DFT results

Task: estimate the PET-OMat-S (machine-learned potential) result for S4SnTi [Imma].
Answer: Voigt–Reuss–Hill shear modulus 25.43 GPa and E_Hill 63.01 GPa

Q: What does PET-MAD-S 1.6 (machine-learned potential) give for LiCu2Cd [P63/mmc]?
A: The Voigt–Reuss–Hill shear modulus is 21.55 GPa, the E_Hill is 58.52 GPa, the c11 is 82.44 GPa, the c12 is 53.87 GPa, the c13 is 48.74 GPa and the c33 is 175.8 GPa.

Task: estimate the GFN1-xTB (tight binding) result for Al6As2InP5 [Imm2].
Answer: Voigt–Reuss–Hill shear modulus 29.65 GPa and E_Hill 77.70 GPa

Task: estimate the SevenNet-l3i5 (machine-learned potential) result for Fe3NiO4 [Pm-3m].
Answer: Voigt–Reuss–Hill shear modulus 37.76 GPa, E_Hill 103.8 GPa, maximum zone-centre vibrational frequency of the computational cell 340.6 cm^-1, FeO–NiO mixing energy (Fm-3m endmembers as reference) 94.37 meV atom⁻¹, polycrystalline Poisson's ratio ν (Hill average) 0.375 and isotropic aggregate VP 5.707 km/s